First-principles data

compound & symmetry & expt. & theory & ΔE$_{hull}$ [meV per atom] & cohesive energy [eV/atom] & density [g/cc] & energy of formation including the spin-orbit interaction [eV/atom] \\
\hline
Bi4Ti3O12 & C2/m & Bi4Ti3O12 (phase not stated): density 7.85 g/cm³ (298 K, orthorhombic crystals) & r2SCAN meta-GGA & 30 & 5.27 & 7.91 & -2.160 \\